DFT results

At the r2SCAN+rVV10 level, Mg<sub>2</sub>Sn<sub>3</sub>Se<sub>7</sub>S(100) surface (P2<sub>1</sub>3, cubic) shows a surface energy of 0.33 J/m².
According to DFT-r2SCAN, the (023) surface of Y2GeO5 (C2/c) has a surface energy of 1.23 J/m².
At the r2SCAN+rVV10 level, BeWN<sub>2</sub>(10-11) surface (P6<sub>3</sub>mc, hexagonal) (remark: may be polar) shows a surface energy of 3.04 J/m².
According to DFT-r2SCAN, YGa<sub>8</sub>Al<sub>7</sub>As<sub>16</sub>(110) surface (I-42m, tetragonal) (remark: perhaps lowered by a distortion) has a surface energy of 1.20 J/m².
At the DFT-r2SCAN level, the (011) surface of Tm2Ru3Ge5 (Ibam) shows a surface energy of 1.43 J/m².
At the DFT-r2SCAN level, the (110) surface of ZrMnAl (Cmcm) shows a surface energy of 1.98 J/m².
According to r2SCAN+U+rVV10, a (0001) slab of nickel nitrate (Ni(NO<sub>3</sub>)<sub>2</sub>) (R-3, rhombohedral) has a surface energy of 0.56 J/m².
According to DFT (LDA), Sr<sub>2</sub>LaCu<sub>2</sub>ZnSi<sub>3</sub>(011) surface (Cmcm, orthorhombic) has a surface energy of 1.06 J/m².
According to r2SCAN+rVV10, GaCr<sub>2</sub>O<sub>5</sub>(110) surface (Cmcm, orthorhombic) has a surface energy of 1.18 J/m².
At the DFT-r2SCAN level, Nd<sub>2</sub>Ni<sub>2</sub>In(301) surface (P4/mbm, tetragonal) (no spin) shows a surface energy of 1.14 J/m².
At the DFT-r2SCAN level, YHf<sub>2</sub>Au<sub>7</sub>(010) surface (Pmmn, orthorhombic) shows a surface energy of 1.33 J/m².
At the DFT-r2SCAN level, a rhombohedral CaPaSb2(10-14) slab (R-3m) shows a surface energy of 0.56 J/m².
At the r2SCAN+rVV10 level, the (011) surface of CuC12As4N12F31 (P1) (remark: perhaps lowered by a distortion) shows a surface energy of 0.21 J/m².
According to DFT-r2SCAN, the (10-11) surface of Lu2OsAl3 (P63/mmc) has a surface energy of 1.43 J/m².
According to DFT-r2SCAN, Ti<sub>2</sub>Ga<sub>2</sub>O(01-15) surface (R-3m, rhombohedral) has a surface energy of 0.91 J/m².
According to DFT-r2SCAN, the (111) surface of Ir2ReO6 (P42/mnm) has a surface energy of 1.83 J/m².
At the DFT-r2SCAN level, the (0001) surface of Al3VO6 (R3) shows a surface energy of 1.68 J/m².
According to DFT-r2SCAN, Hf<sub>3</sub>ZrO(110) surface (Cm, monoclinic) has a surface energy of 2.10 J/m².
At the DFT-r2SCAN level, the (10-13) surface of Ti2Co3Si (P63/mmc) shows a surface energy of 2.49 J/m².
At the DFT-r2SCAN level, Ni<sub>13</sub>Fe<sub>2</sub>O<sub>16</sub>(241) surface (C2/m, monoclinic) shows a surface energy of 1.06 J/m².
According to r2SCAN+rVV10, Li<sub>4</sub>Hg<sub>16</sub>Zn<sub>13</sub>Mn<sub>2</sub>Se<sub>32</sub>(001) surface (Cmm2, orthorhombic) has a surface energy of 0.50 J/m².
At the DFT-r2SCAN level, the (21-30) surface of KCu3Zr2O6 (P63/mcm) (remark: perhaps lowered by a distortion) shows a surface energy of 0.90 J/m².
According to DFT-r2SCAN, Y<sub>4</sub>GeS<sub>4</sub>(001) surface (C2/m, monoclinic) has a surface energy of 0.50 J/m².
At the r2SCAN+U+rVV10 level, Na<sub>5</sub>Fe<sub>6</sub>O<sub>12</sub>(-114) surface (P-1, triclinic) shows a surface energy of 0.76 J/m².
According to DFT-r2SCAN, CdBe<sub>3</sub>Te<sub>4</sub>(331) surface (P-43m, cubic) has a surface energy of 0.45 J/m².
At the DFT-r2SCAN level, MgBe<sub>19</sub>S<sub>20</sub>(010) surface (Cc, monoclinic) shows a surface energy of 0.52 J/m².
According to DFT-r2SCAN, AlNbO<sub>3</sub>(10-12) surface (P-6m2, hexagonal) (remark: may be polar) has a surface energy of 2.05 J/m².
At the DFT-r2SCAN level, the (0001) surface of MoIr5Pt3 (R-3m) shows a surface energy of 1.49 J/m².
According to DFT-r2SCAN, Cu<sub>6</sub>Si(10-10) surface (R-3m, rhombohedral) has a surface energy of 1.56 J/m².
According to DFT-r2SCAN, KNaB<sub>2</sub>Te<sub>2</sub>O<sub>10</sub>(20-1) surface (C2, monoclinic) (remark: perhaps lowered by a distortion) has a surface energy of 0.21 J/m².
At the r2SCAN+D4 level, BiCu<sub>2</sub>SbSe<sub>2</sub>S<sub>2</sub>(001) surface (Pmn2<sub>1</sub>, orthorhombic) shows a surface energy of 0.42 J/m².
According to DFT-r2SCAN, SrCaLaCu<sub>2</sub>ZnSi<sub>3</sub>(101) surface (C2/m, monoclinic) has a surface energy of 1.01 J/m².